Computed values

We ran LAK ΔSCF on r2SCAN geometries on a Zn atom (neighbours O at 2.02 and 2.09 Å; H at 1.63 and 1.70 Å; nearest metal Ga at 3.08 Å; 1.54 Å from the defect) at an O vacancy holding two H (charge 0; as two H on metals; the missing O was bonded to 1 Ga and 2 Zn; nearest metals Zn at 1.5 Å, Zn at 2.7 Å, Zn at 2.8 Å, Zn at 3.5 Å and Ga at 3.5 Å) in InGaZnO4 with an amorphous structure (remark: not checked against measurements; a learned potential made the glass; the structure isn't a minimum in HSE06; includes a lasting rearrangement of the glass) and found that its ΔBE(Zn 2p) relative to the Zn mean in the defect-free film is 0.45 eV.
When a Zn atom (neighbours O at 1.91, 1.99 and 2.06 Å; H at 1.69 Å; nearest metal Zn at 2.89 Å; 1.69 Å from the defect) at an O vacancy holding one H (charge +1; as H on metal; the missing O was bonded to 1 In and 3 Zn; nearest metals Zn at 1.7 Å, Zn at 1.9 Å, In at 2.2 Å, Zn at 2.5 Å and Ga at 3.6 Å) in amorphous In-Ga-Zn-O (In:Ga:Zn = 1:1:4) is calculated with r2SCAN ΔSCF (remark: not checked against measurements; a learned potential made the glass; without the cell's charged background, about 0.2 eV higher per unit of positive charge), the ΔBE(Zn 2p) relative to the Zn mean in the defect-free film is 0.62 eV.
We ran LAK ΔSCF on r2SCAN geometries on a Zn atom (neighbours O at 1.94, 1.94, 2.00 and 2.14 Å; nearest metal Zn at 2.90 Å; 3.81 Å from the defect) at interstitial H (charge +1; as a hydroxyl; nearest metals Zn at 2.3 Å, Zn at 2.4 Å, Zn at 2.4 Å, Zn at 2.6 Å and Zn at 2.6 Å) in amorphous In-Zn oxide (In:Zn = 1:3) (remark: not checked against measurements; a learned potential made the glass; without the cell's charged background, about 0.2 eV higher per unit of positive charge) and found that its ΔBE(Zn 2p) relative to the Zn mean in the defect-free film is 0.36 eV.
When a Zn atom (neighbours O at 1.90, 1.94, 1.95 and 2.10 Å; nearest metal Zn at 2.92 Å) in amorphous In-Ga-Zn-O (In:Ga:Zn = 1:1:2) (defect-free, melt-quenched sample 1) is calculated with HSE06 ΔSCF on r2SCAN geometries (remark: not checked against measurements; a learned potential made the glass), the ΔBE(Zn 2p) relative to the Zn mean in the defect-free film is 0.06 eV.
We ran r2SCAN ΔSCF on a Zn atom (neighbours O at 1.89, 1.93 and 1.97 Å; nearest metal Zn at 2.81 Å; 2.72 Å from the defect) at an O vacancy (charge +2; the missing O was bonded to 1 In and 3 Zn; nearest metals Zn at 2.0 Å, Zn at 2.2 Å, In at 2.4 Å, Zn at 2.7 Å and Zn at 3.3 Å) in a-In-Zn-O (cation ratio In:Zn = 1:2) (remark: not checked against measurements; a learned potential made the glass; includes a lasting rearrangement of the glass; without the cell's charged background, about 0.2 eV higher per unit of positive charge) and found that its ΔBE(Zn 2p) relative to the Zn mean in the defect-free film is 0.74 eV.
When a Zn atom (neighbours O at 1.93, 1.96 and 2.11 Å; H at 1.71 Å; nearest metal Zn at 2.84 Å; 1.71 Å from the defect) at an O vacancy holding one H (charge +1; as H on metal; the missing O was bonded to 4 Zn; nearest metals Zn at 1.8 Å, Zn at 2.0 Å, Zn at 2.5 Å, Zn at 3.0 Å and Ga at 3.0 Å) in a-Ga-Zn-O (cation ratio Ga:Zn = 1:2) is calculated with LAK ΔSCF on r2SCAN geometries (remark: not checked against measurements; a learned potential made the glass; without the cell's charged background, about 0.2 eV higher per unit of positive charge), the ΔBE(Zn 2p) relative to the Zn mean in the defect-free film is 0.15 eV.
We ran r2SCAN ΔSCF on a Zn atom (neighbours O at 1.88, 1.94, 1.96 and 2.02 Å; nearest metal Ga at 2.90 Å) in amorphous In-Ga-Zn-O (In:Ga:Zn = 3:1:1) (defect-free, melt-quenched sample 3) (remark: not checked against measurements; a learned potential made the glass) and found that its ΔBE(Zn 2p) relative to the Zn mean in the defect-free film is 0.08 eV.
When a Zn atom (with a share of the trapped electrons; neighbours O at 2.02, 2.05 and 2.12 Å; nearest metal Ga at 2.34 Å; 1.62 Å from the defect) at an O vacancy (charge 0; the missing O was bonded to 1 Ga and 2 Zn; nearest metals Ga at 1.5 Å, Zn at 1.6 Å, Zn at 2.6 Å, Ga at 2.9 Å and Zn at 3.7 Å) in amorphous In-Ga-Zn-O (In:Ga:Zn = 1:3:6) is calculated with r2SCAN ΔSCF (remark: not checked against measurements; a learned potential made the glass; includes a lasting rearrangement of the glass), the ΔBE(Zn 2p) relative to the Zn mean in the defect-free film is 0.06 eV.
We ran r2SCAN ΔSCF on a Zn atom (with a share of the trapped electrons; neighbours O at 1.93, 2.00 and 2.08 Å; nearest metal In at 2.52 Å; 1.8 Å from the defect) at an O vacancy holding one H (charge -1; as H on metal; the missing O was bonded to 1 In, 1 Ga and 1 Zn; nearest metals Zn at 1.8 Å, In at 1.8 Å, In at 2.8 Å, In at 2.9 Å and Ga at 3.1 Å) in amorphous In-Ga-Zn-O (In:Ga:Zn = 4:2:3) (remark: not checked against measurements; a learned potential made the glass; metals trap two of the electrons, and in HSE06 such forms are almost never as stable as charge +1; without the cell's charged background, about 0.2 eV higher per unit of positive charge) and found that its ΔBE(Zn 2p) relative to the Zn mean in the defect-free film is -0.13 eV.
We ran HSE06 ΔSCF on r2SCAN geometries on a Zn atom (neighbours O at 1.96, 1.99 and 2.01 Å; H at 1.75 Å; nearest metal Zn at 3.23 Å; 1.75 Å from the defect) at an O vacancy holding one H (charge +1; as H on metal; the missing O was bonded to 1 In, 1 Ga and 2 Zn; nearest metals Zn at 1.9 Å, In at 2.0 Å, Ga at 2.9 Å, Zn at 3.5 Å and Zn at 3.6 Å) in amorphous In-Ga-Zn-O (In:Ga:Zn = 5:1:6) (remark: not checked against measurements; a learned potential made the glass; includes a lasting rearrangement of the glass; without the cell's charged background, about 0.2 eV higher per unit of positive charge) and found that its ΔBE(Zn 2p) relative to the Zn mean in the defect-free film is 0.17 eV.
When a Zn atom (neighbours O at 1.90, 1.94, 2.02, 2.30 and 2.39 Å; nearest metal In at 2.80 Å; 2.41 Å from the defect) at an O vacancy (charge +2; the missing O was bonded to 1 In, 1 Ga and 1 Zn; nearest metals In at 2.4 Å, Zn at 2.4 Å, Ga at 3.2 Å, Ga at 3.3 Å and In at 3.4 Å) in amorphous In-Ga-Zn-O (In:Ga:Zn = 1:3:2) is calculated with HSE06 ΔSCF on r2SCAN geometries (remark: not checked against measurements; a learned potential made the glass; includes a lasting rearrangement of the glass; without the cell's charged background, about 0.2 eV higher per unit of positive charge), the ΔBE(Zn 2p) relative to the Zn mean in the defect-free film is 0.44 eV.
When a Zn atom (neighbours O at 1.96, 2.04 and 2.04 Å; H at 1.75 Å; nearest metal In at 3.01 Å; 1.75 Å from the defect) at an O vacancy holding two H (charge 0; as two H on metals; the missing O was bonded to 2 In, 1 Ga and 1 Zn; nearest metals Ga at 2.0 Å, In at 2.4 Å, Zn at 2.4 Å, In at 2.5 Å and In at 3.2 Å) in amorphous In-Ga-Zn oxide (In:Ga:Zn = 4:1:1) is calculated with LAK ΔSCF on r2SCAN geometries (remark: not checked against measurements; a learned potential made the glass), the ΔBE(Zn 2p) relative to the Zn mean in the defect-free film is 0.37 eV.
We ran HSE06 ΔSCF on r2SCAN geometries on a Zn atom (neighbours O at 1.90, 1.91, 2.05 and 2.31 Å; nearest metal Ga at 3.21 Å; 3.06 Å from the defect) at an O vacancy (charge +2; the missing O was bonded to 3 In and 1 Zn; nearest metals In at 2.1 Å, In at 2.4 Å, Zn at 2.5 Å, In at 2.8 Å and Zn at 3.1 Å) in amorphous In-Ga-Zn-O (In:Ga:Zn = 2:1:1) (remark: not checked against measurements; a learned potential made the glass; includes a lasting rearrangement of the glass; without the cell's charged background, about 0.2 eV higher per unit of positive charge) and found that its ΔBE(Zn 2p) relative to the Zn mean in the defect-free film is 0.13 eV.
We ran LAK ΔSCF on r2SCAN geometries on a Zn atom (neighbours O at 1.89, 1.98, 2.01 and 2.12 Å; nearest metal Zn at 2.80 Å) in a-Ga-Zn-O (cation ratio Ga:Zn = 1:1) (defect-free, melt-quenched sample 2) (remark: not checked against measurements; a learned potential made the glass) and found that its ΔBE(Zn 2p) relative to the Zn mean in the defect-free film is -0.09 eV.
When Zn on Si's site next to interstitial Li in diamond cubic Si in Fd-3m (charge -1, atom: Zn with 4 Si at 2.30 to 2.40 Å and 1 Li at 2.33 Å, part of the defect) is calculated with r2SCAN ΔSCF (remark: such values missed their lab check, which had only other elements; one k-point can split like atoms by about 0.3 eV), the Zn 2p core-level binding energy shift relative to substitutional Zn on the Si site in charge state -2 is 0.58 eV, the Zn 2p BE shift due to initial-state effects, relative to the Zn-on-Si defect at q = -2 is 0.53 eV and the final-state screening term in ΔE_B(Zn 2p) relative to Zn_Si(q = -2) is 0.05 eV.
We ran r2SCAN ΔSCF on a Ta-for-Zn substitution (Ta_Zn) in ZnO (zinc oxide) (charge +3, atom: Zn with 3 O at 1.90 Å, 5.4 Å from the defect) (remark: such values missed their lab check, which had only other elements) and found that its Zn 2p binding energy shift with respect to the pristine bulk is 1.66 eV, its initial-state term of ΔE_B(Zn 2p) (defective minus perfect crystal) is 1.83 eV and its final-state contribution to the Zn 2p core-level shift relative to the perfect crystal is -0.17 eV.
When a metal with a share of the trapped electrons at interstitial H (charge -1; with two electrons trapped on metals) in amorphous In-Ga-Zn-O (In:Ga:Zn = 1:2:1) is calculated with r2SCAN ΔSCF (remark: not checked against measurements; a learned potential made the glass; without the cell's charged background, about 0.2 eV higher per unit of positive charge; some sites may ionize in a larger cell; some sites include a lasting rearrangement of the glass; most sites are probably less stable than at charge +1), the ΔE_B(Zn 2p) relative to the Zn average in the defect-free film (mean of 4 sites where the atom is Zn) is -0.26 eV, the minimum Zn 2p core-level binding-energy shift over 4 Zn sites (relative to the Zn mean in the defect-free film) is -0.60 eV and the ΔBE(Zn 2p) relative to the Zn mean in the defect-free film (max of 4 Zn sites) is 0.17 eV.
When a Zn atom (neighbours O at 1.93, 1.95, 1.95 and 2.05 Å; nearest metal Zn at 2.78 Å) in amorphous In-Ga-Zn oxide (In:Ga:Zn = 2:1:2) (defect-free, quenched sample 4) is calculated with r2SCAN ΔSCF (remark: not checked against measurements; a learned potential made the glass), the ΔBE(Zn 2p) relative to the Zn mean in the defect-free film is 0.09 eV.
When a Zn atom (neighbours O at 1.93, 1.96, 1.99 and 2.08 Å; nearest metal Ga at 2.87 Å; 2.43 Å from the defect) at interstitial H (charge +1; as a hydroxyl; nearest metals Zn at 2.4 Å, In at 2.6 Å, In at 2.7 Å, Zn at 2.8 Å and Ga at 2.9 Å) in amorphous In-Ga-Zn-O (In:Ga:Zn = 2:2:1) is calculated with r2SCAN ΔSCF (remark: not checked against measurements; a learned potential made the glass; without the cell's charged background, about 0.2 eV higher per unit of positive charge), the ΔBE(Zn 2p) relative to the Zn mean in the defect-free film is 0.21 eV.
We ran r2SCAN ΔSCF on a Zn atom (neighbours O at 1.87, 1.92, 2.02 and 2.05 Å; nearest metal In at 2.92 Å) in amorphous In-Ga-Zn-O (In:Ga:Zn = 3:1:2) (defect-free, melt-quenched sample 6) (remark: not checked against measurements; a learned potential made the glass) and found that its ΔBE(Zn 2p) relative to the Zn mean in the defect-free film is 0.29 eV.
We ran r2SCAN ΔSCF on HSE06 geometries on a Zn atom (bonded to 4 O at 1.89 to 2.07 Å and 1 Zn at 2.70 Å; 3.2 Å from the defect's centre; 4.4 Å into the amorphous InGaZn4O7 from the interface) at C on O's site with added H (charge +3; 1.8 Å into the amorphous InGaZn4O7 from the interface) in a stack of a-Al2O3/a-InGaZn4O7 stack (remark: atoms' shifts narrowly missed their lab check; one small model of the interface; includes a wider rearrangement of the stack; a lower structure may be missing) and found that its Zn 2p binding energy shift with respect to the same atom without the defect is 1.13 eV.
We ran r2SCAN ΔSCF on HSE06 geometries on a Zn atom (bonded to 5 O at 1.91 to 2.20 Å; 1.2 Å into the amorphous InGaZnO4 from the interface) in a stack of a-SiO2 on a-InGaZnO4 (model 2) (remark: atoms' shifts narrowly missed their lab check; one small model of the interface) and found that its ΔBE(Zn 2p) vs. the amorphous InGaZnO4 interior mean is -0.21 eV.